DFT results

Crystal, Symmetry, Method, Mean atomic volume [Å³/atom]
Hf4CoP, I422, r2SCAN meta-GGA, 18
Br2 Cl2 Cu1 K2, "I4/mmm, no. 139", r2SCAN+rVV10, 27
PtI3Cl, I-4, r2SCAN+rVV10, 32
Ba1 Mg4 Sb2 Sn1, "R-3m, no. 166", vdW-DF-cx, 30
MAX-phase Ta2GaC, -, DFT (PBE), 14
Fe1 Na2 O3, "C2, no. 5", r2SCAN meta-GGA, 11
B1 K3 Se3, "P21/m, no. 11", r2SCAN+rVV10, 29
Fe4B6O13, P63mc, r2SCAN+U, 9